Calculated properties

Calculations on rhombohedral ordered Sc0.8Al0.2N [R-3m] (+2.4% [0001] uniaxial strain) with PBEsol yield a mean transverse strain of -0.386 %.
With LDA, we obtain for trigonal ordered KSnAs0.5Sb0.5 [P3m1] (+2% [1-100] uniaxial strain, lateral dimensions fixed) (remark: doubtful: the gap is so narrow that the bands may be inverted) a mean electron effective mass of 0.24 m_e.
Calculations on alpha-LiFeO2-type LiInO2 with TPSS yield a mean electron effective mass of 0.28 m_e.
Calculations on cubic ordered NaZnAs0.25P0.75 [P-43m] with PBE (remark: doubtful: the gap is so narrow that the bands may be inverted) yield a mean electron effective mass of 0.03 m_e.